{"formula": "clean C54 TiSi2(001) surface", "case": "surface Si atom (bonded to 2 Si and 4 Ti, and to Si of the adsorbate; 0.1 Å above the adsorbate-free surface's top heavy atom; one of 2 alike) beside intact adsorbed SiH2, areal coverage of 0.64 per square nanometer", "xc": "RPBE ΔSCF on r²SCAN+rVV10 geometries", "remark": "its lab check passed, but had no case like this; the thin slab distorts; the surface is metastable, as it has a lower form", "BE(Si 2p3/2) relative to the Fermi edge with single-line experimental calibration [eV]": 99.27, "Si 2p3/2 core-level shift with respect to the substrate line [eV]": 0.19}
{"formula": "α-quartz O2Si", "sg": "P3221, No. 154", "case": "complex formed by P incorporated on the Si sublattice and Ga incorporated on the Si sublattice, charge +1, spin 1/2, about C1 symmetry, nucleus: O with 1 Si at 1.69 Å and 1 Ga at 1.92 Å, with the most spin", "xc": "HSE", "remark": "HSE06, which gave the structure, may spread the hole too far", "smallest-magnitude principal value of the ¹⁷O hyperfine tensor [MHz]": 73.3, "¹⁷O HFC principal value Aii (second largest in magnitude) [MHz]": 74.5, "oxygen-17 hyperfine interaction tensor eigenvalue farthest from zero [MHz]": -298, "core-polarization contribution to the ¹⁷O isotropic hyperfine coupling constant [MHz]": 104}
{"formula": "zincblende CSi", "case": "Be incorporated on the Si sublattice, 3C polytype, charge 0, spin 1, about C2v symmetry, nucleus: C with 4 Si at 1.89 to 1.90 Å, 3.0 Å from the atom with the most spin, mean of 4 alike", "xc": "HSE", "¹³C hyperfine tensor eigenvalue with the smallest absolute value [MHz]": 2.26, "middle principal component of the carbon-13 HFC tensor (ordered by magnitude) [MHz]": 2.34, "largest-magnitude principal value of the ¹³C hyperfine tensor [MHz]": 10.4, "core-polarization correction to the ¹³C Fermi-contact hyperfine coupling [MHz]": -2.87}
{"formula": "hydroxylated monoclinic ZrO2 (-111) facet with 4.5 μ-OH groups per nm²", "case": "surface O atom (bonded to 2 Zr, and to Zr of the adsorbate; 0.3 Å below the adsorbate-free surface's top heavy atom; one of 2 alike) beside the adsorbed product of the step O-H* + (O)2Zr(C5H5)(NMe2)* → (O)3Zr(C5H5)* + HNMe2 (earlier: ZrCp(NMe2)3 binds at O-H and loses NMe2 as HNMe2, then the grafted group loses NMe2 as HNMe2 to another O-H), areal coverage of 0.75 per square nanometer", "xc": "PBEsol ΔSCF on r²SCAN+rVV10 geometries", "remark": "its lab check passed, but had no case like this; the product may have lower forms", "EB(O 1s) (adsorbate-free surface E_vac = 0, calibrated to one experimental line) [eV]": 534.99, "O 1s core-level shift with respect to the substrate line [eV]": 0.16}
{"formula": "amorphous In-Ga-Zn-O (In:Ga:Zn = 1:2:1)", "case": "In atom (bonded to 6 O; 3.73 Å from the defect) at an O vacancy (charge +2; the missing O was bonded to 1 In and 2 Zn; nearest metals Zn at 2.0 Å, In at 2.0 Å, Zn at 2.1 Å, Ga at 3.5 Å and In at 3.7 Å)", "xc": "HSE06 on r²SCAN geometries", "remark": "such values missed their lab check, which had only other elements; a learned potential made the glass; includes a lasting rearrangement of the glass", "¹¹⁵In quadrupole coupling C_Q (eQV_zz/h) [MHz]": -139}
{"formula": "β-Si3N4(0001) slab terminated by 6.0 NH2 and 6.0 NH per square nanometer of surface", "case": "N atom (in a molecule with no bond to the surface; bonded to 2 C and Ta; one of 3 alike) of intact adsorbed Ta(NtBu)(NEt2)3, areal coverage of 0.67 per square nanometer", "xc": "r²SCAN ΔSCF on r²SCAN+rVV10 geometries", "remark": "its lab check passed, but had no case like this", "EB(N 1s) (adsorbate-free surface E_vac = 0, calibrated to one experimental line) [eV]": 402.04, "N 1s core-level shift with respect to the substrate line [eV]": 1.62, "initial-state contribution to the substrate-referenced nitrogen 1s binding-energy shift [eV]": 1.53, "final-state component of the N 1s CLS (referenced to the substrate line) [eV]": 0.09}
{"formula": "zincblende AsGa", "sg": "F-43m, No. 216", "case": "complex formed by a vacant Ga site and B incorporated on the Ga sublattice, charge -1, spin 1, about Cs symmetry, nucleus: As with 3 Ga at 2.44 to 2.46 Å, 3.78 Å from the atom with the most spin, mean of 2 alike", "xc": "PBEsol on HSE06 geometries", "remark": "rough, as it's sensitive to the k-mesh", "⁷⁵As nuclear quadrupole coupling constant [MHz]": 23.7}
{"formula": "Ge(110), with one H on each top Ge atom", "case": "etch step Br2(g) → Br (on a further Ge) + Br (on the site's own Ge), with the surface's Ge-Ge and Ge-Ge parted, and Ge-H formed (the first reaction of Br2 near the Ge-Ge chain bond of (*Ge)(*GeH)2GeH), 1.36 nm² cell", "xc": "transition-state theory on HSE06-D3(BJ)//r²SCAN+rVV10", "remark": "r2SCAN+rVV10 missed its lab check on barriers; another bond may react more easily", "log10 reaction rate (s⁻¹ per free site, from gas, 1 Torr, 25 °C)": -7.4, "log10 reaction rate (s⁻¹ per free site, from gas, 1 Torr, 250 °C)": -2.9, "log10 reaction rate (s⁻¹ per free site, from gas, 1 Torr, 600 °C)": -0.3, "log10 k (k in s⁻¹, reaction from the adsorbed state, 25 °C)": -3.0, "log10 k (k in s⁻¹, reaction from the adsorbed state, 250 °C)": 4.1, "log10 k (k in s⁻¹, reaction from the adsorbed state, 600 °C)": 7.8}
{"formula": "Si3N4/GaN structure with polar interfaces", "case": "Si atom (bonded to 2 N at 1.64 to 1.66 Å and 1 Si at 2.26 Å; 1.7 Å from the defect's centre; 4.6 Å into the amorphous Si3N4 from the interface at the Ga face (0001) of GaN) at an N vacancy (charge +1; 5.1 Å into the amorphous Si3N4 from the interface at the Ga face (0001) of GaN) in a stack", "xc": "HSE06 ΔSCF", "remark": "atoms' shifts narrowly missed their lab check; one small model of the interface; includes a wider rearrangement of the stack; atoms move off their sites; a lower structure may be missing; the frozen core made Si's shifts 12% too large in test molecules", "Si 2p core-level shift with respect to the mean binding energy in the interior of a-Si3N4 without the defect [eV]": -0.06}
{"formula": "O interstitial near the amorphous HfO2/amorphous Al2O3 interface", "case": "in a-Al2O3, 1.9 Å from interface 1, bonded to 1 Al + 2 Hf for q = +2 and 2 Al + 1 Hf for q = -2", "xc": "HSE", "remark": "one site in one model; the defect moves or rebonds away from this site; not converged with the cell's size; its depth differs with its charge; this method missed its lab check; includes rebonding", "mass-weighted atomic displacement on charge capture or emission, ΔQ (0/-2) [amu^½ Å]": 18.9}
{"formula": "diffusion of the Cu self-interstitial along the coincidence interface of Al-terminated θ-CuAl2(001) with Ta-terminated WC-type TaN(0001)", "case": "3:15 heterointerface supercell, azimuthal angle 15°, misfit strain of 0.1% and -3.7% accommodated in TaN", "xc": "r²SCAN", "remark": "this method missed its lab check; an idealized interface; a path might leave an antisite behind; may depend on the cell's width", "migration energy along [010] [eV]": 1.00, "migration energy along [-100] [eV]": 1.00, "lowest-direction migration energy relative to bulk [eV]": 0.26, "migration barrier in the easiest direction minus the bulk's, plus the segregation energy [eV]": -1.19}
{"formula": "ZrO2:Ti (Pca2₁, Ti on 12.5% of cation sites)", "case": "ε = +2% (biaxial), (111) film, Zr28Ti4O64 SQS supercell, uniform P reversal, spacer and polar layers trading places", "xc": "DFT-LDA", "remark": "not checked against measurements; the polar phase is strongly distorted", "energy of the switched state relative to the initial state, with the dopant sites unchanged [meV per formula unit]": -2.3, "c-axis spontaneous polarization, half the polarization change on switching [μC cm⁻²]": 45.3}